First-principles data

Compound, Symmetry, lab value, Functional, Result
hexagonal InGaO3, P63/mmc, "InGaO3 (β-Ga2O3 type, C2/m): band gap = 3.3 eV (approximate)", r²SCAN, calculated E_gap 2.2 eV
Yb2Sb4O8BrCl, I4/mmm, -, BEEF-vdW, D(E) averaged from about 0.4 eV below to about 0.4 eV above EF 0.317 states/eV per atom